Simulation summary

With r2SCAN+rVV10, we obtain for C₁₂H₈BrF₃N₂O₃ (space group P1̄, No. 2) an energy of formation of -0.4 eV per atom.

With DFT-r2SCAN, we obtain for La₃Ag₄Ga₂ (space group C2/m, No. 12) an energy of formation of -0.4 eV per atom.